Calculated properties

Calculations on LaAgF4 (P4/mmm) with PBEsol (remark: without LO-TO splitting) yield a highest-frequency Γ mode without LO–TO splitting of 373 1/cm.
With MACE-MPA-0 (machine-learned potential), we obtain for Fe2InZr2 (P4/mbm) (remark: without LO-TO splitting) a highest-frequency Γ mode without LO–TO splitting of 236 1/cm.
With CHGNet 0.3.0 (machine-learned potential), we obtain for Ba3Fe2O5 (Immm) (remark: without LO-TO splitting) a highest-frequency Γ mode without LO–TO splitting of 396 1/cm.
Calculations on BaIO6Sc (P312) with SevenNet-0 (machine-learned potential) (remark: without LO-TO splitting) yield a highest-frequency Γ mode without LO–TO splitting of 627 1/cm.
Calculations on HfTi2PdNi3Sb4 (Pm) with PBEsol (remark: without LO-TO splitting) yield a highest-frequency Γ mode without LO–TO splitting of 267 1/cm.
With PET-OMat-S (machine-learned potential), we obtain for Hf4TaTi (Amm2) (remark: without LO-TO splitting) a highest-frequency Γ mode without LO–TO splitting of 159 1/cm.
Calculations on Ga5LaNi (P4/mmm) with PBEsol (remark: without LO-TO splitting) yield a highest-frequency Γ mode without LO–TO splitting of 220 1/cm.
Calculations on B1 cerium mononitride with PBEsol (remark: without LO-TO splitting) yield a highest-frequency Γ mode without LO–TO splitting of 315 1/cm.
Calculations on CuNi4Pt3 (I4/mmm) with PBEsol (remark: without LO-TO splitting) yield a highest-frequency Γ mode without LO–TO splitting of 253 1/cm.
With rev-vdW-DF2, we obtain for BrHILa (P-3m1) (remark: without LO-TO splitting) a highest-frequency Γ mode without LO–TO splitting of 962 1/cm.
Calculations on ordered Ga0.875Al0.125Te0.375Se0.625 (P3m1) with MACE-MPA-0+D3(BJ) (machine-learned potential) (remark: without LO-TO splitting) yield a highest-frequency Γ mode without LO–TO splitting of 366 1/cm.
With SevenNet-0 (machine-learned potential), we obtain for Al2Ga4InN7 (R3m) (remark: without LO-TO splitting) a highest-frequency Γ mode without LO–TO splitting of 745 1/cm.